NiAl (CsCl prototype), Σ5 (310)[001] symmetric tilt GB, Cu on Al site (replacing Al at the most compressed boundary site, coverage of one solute atom per 0.78 nm²) was studied in r2SCAN (remark: not checked against measurements), where its energy of the segregated solute minus that of the solute on a substitutional site in bulk NiAl equals 0.17 eV.